DFT results

We ran B3LYP-D4/C-PCM with 12 explicit outer waters on [TeO(C2H5NO2)(OH)2(H2O)] dissolved in water (square pyramidal, singlet, ligand bound by 1 carboxyl O, protonated at amine N; ligand, in any protonation state: glycinate) and found that its mean bond length from Te to the ligand's carboxyl O is 2.627 Å, its mean bond length from Te to oxo is 1.875 Å, its mean bond length from Te to hydroxide is 2.005 Å, its mean bond length from Te to water is 2.586 Å, its number of hydrogen bonds donated to the outer waters is 5 and its number of hydrogen bonds accepted from the outer waters is 7.